Computed values

Formula & Symmetry & Method & Result \\
\hline
InSnF$_{5}$ & Immm & r²SCAN & elastic constant C$_{11}$ 171 GPa; elastic constant C$_{12}$ 50.2 GPa; elastic constant C$_{13}$ 17.7 GPa; elastic constant C$_{22}$ 85.9 GPa; elastic constant C$_{23}$ 14.6 GPa; elastic constant C$_{33}$ 220 GPa \\
La4Bi2O & I4/mmm & r²SCAN+rVV10 & elastic constant C$_{11}$ 132 GPa; elastic constant C$_{12}$ 49.1 GPa; elastic constant C$_{13}$ 42.8 GPa; elastic constant C$_{33}$ 78.1 GPa; elastic constant C$_{44}$ 22.1 GPa; elastic constant C$_{66}$ 43.6 GPa \\
Sr$_{3}$Ga$_{8}$Ti$_{3}$O$_{20}$ & P$\bar{1}$ & r²SCAN+U & elastic constant C$_{24}$ -7.0 GPa; elastic constant C$_{25}$ -8.0 GPa; elastic constant C$_{26}$ -20.8 GPa; elastic constant C$_{34}$ -14.5 GPa; elastic constant C$_{35}$ -22.1 GPa; elastic constant C$_{36}$ -4.5 GPa \\
VS & P6$_{3}$/mmc & r²SCAN & elastic constant C$_{11}$ 151 GPa; elastic constant C$_{12}$ 52.5 GPa; elastic constant C$_{13}$ 72.3 GPa; elastic constant C$_{33}$ 190 GPa; elastic constant C$_{44}$ 103 GPa \\
CrB-type NbB & - & r²SCAN & elastic constant C$_{44}$ 199 GPa; elastic constant C$_{55}$ 254 GPa; elastic constant C$_{66}$ 218 GPa \\
Ag$_{12}$Zn$_{3}$Sn & P4/mmm & r²SCAN & elastic constant C$_{11}$ 117 GPa; elastic constant C$_{12}$ 91.7 GPa; elastic constant C$_{13}$ 91.5 GPa; elastic constant C$_{33}$ 113 GPa; elastic constant C$_{44}$ 44.7 GPa; elastic constant C$_{66}$ 38.3 GPa \\
Ba$_{2}$LaVO$_{6}$ & Fm$\bar{3}$m & r²SCAN & elastic constant C$_{11}$ 257 GPa; elastic constant C$_{12}$ 77.7 GPa; elastic constant C$_{44}$ 34.6 GPa \\
PtRhF6 & P-1 & r²SCAN & elastic constant C$_{24}$ -20.0 GPa; elastic constant C$_{25}$ 6.4 GPa; elastic constant C$_{26}$ -3.7 GPa; elastic constant C$_{34}$ 7.7 GPa; elastic constant C$_{35}$ -6.5 GPa; elastic constant C$_{36}$ -4.4 GPa \\
Sc$_{4}$IrZn$_{3}$ & P4/mmm & r²SCAN & elastic constant C$_{11}$ 184 GPa; elastic constant C$_{12}$ 40.1 GPa; elastic constant C$_{13}$ 80.1 GPa; elastic constant C$_{33}$ 135 GPa; elastic constant C$_{44}$ 73.4 GPa; elastic constant C$_{66}$ 30.2 GPa \\
YFe & P6$_{3}$/mmc & r²SCAN+rVV10 & elastic constant C$_{11}$ 120 GPa; elastic constant C$_{12}$ 68.5 GPa; elastic constant C$_{13}$ 21.6 GPa; elastic constant C$_{33}$ 95.7 GPa; elastic constant C$_{44}$ 16.5 GPa \\
PdPt$_{3}$Se$_{8}$ & R$\bar{3}$m & r²SCAN+rVV10 & elastic constant C$_{11}$ 138 GPa; elastic constant C$_{12}$ 48.0 GPa; elastic constant C$_{13}$ 16.3 GPa; elastic constant C$_{33}$ 31.5 GPa; elastic constant C$_{44}$ 7.8 GPa; elastic constant C$_{14}$ 1.1 GPa \\
Ni$_{6}$Pt & C2/m & r²SCAN & elastic constant C$_{46}$ -17.6 GPa \\